Simulation summary

H-covered Si(001)-2×1, strained by +3.0% in its plane, reaction Si3H8(g) + H* → SiH3* + Si2H6(g) (exchange with a surface group; the molecule's Si atom gives one of its own H atoms to the leaving group, and takes the surface's) at a surface Si atom, 2.51 nm² cell; transition-state theory on HSE06-D3(BJ)//r²SCAN+rVV10 (remark: not checked against measurements); log10(k/s⁻¹) from the adsorbed state at 800 °C: 4.0; log10(k/s⁻¹) from the adsorbed state at 1000 °C: 5.4
otherwise H-covered Si(001)-2×1, with its top two layers of Ge, reaction Cl* + H* → HCl(g) (recombinative desorption) at neighbouring atoms of two dimers in one row (Ge-Cl and Ge-H), 2.36 nm² surface cell; transition-state theory on HSE06-D3(BJ)//r²SCAN+rVV10 with a ωB97M-V cluster correction (remark: r2SCAN+rVV10 missed its lab check on barriers; the products lie above the transition state; the saddle may be that of another motion); lg(k/s⁻¹) at 400 °C: -1.3; lg(k/s⁻¹) at 600 °C: 2.3; lg(k/s⁻¹) at 800 °C: 4.6; lg(k/s⁻¹) at 1000 °C: 6.2
silanol-terminated SiO2(101) in the α-cristobalite structure, α_OH = 4.9 OH/nm² (single silanols only), reaction O-SiCl3* + NH3 → O-SiCl2(NH2)* + HCl (co-reactant's ligand exchange; following O-H* + SiCl4 → O-SiCl3* + HCl; the grafted Si is bonded to one O of the surface), 1.63 nm² surface cell; transition-state theory on ωB97M-V//r²SCAN+rVV10 with a CCSD(T) cluster correction (remark: r2SCAN+rVV10 missed its lab check on barriers; the products lie above the transition state); log10(k/s⁻¹) from the adsorbed state at 300 °C: 8.3; log10(k/s⁻¹) from the adsorbed state at 400 °C: 9.0